Within r²SCAN ΔSCF, a complex of Si on the C site and vanadium substituting for Si in 4H-SiC (4H polytype, charge +1, on the C site with 4 Si at 1.89 Å and the Si site with 4 C at 1.88 to 1.89 Å, atom: V with 4 C at 1.91 to 2.37 Å and 4 Si at 2.29 to 2.63 Å, part of the defect) (remark: such values missed their lab check, which had only other elements; less sure, as charge may have moved towards the hole) is found to have a core-level V 2p binding-energy shift relative to vanadium (V, not a vacancy) on Si's site at charge +1 of -0.86 eV and a V 2p core-level shift, final-state (screening) term, relative to vanadium (V) on the Si sublattice in the +1 charge state of -0.09 eV.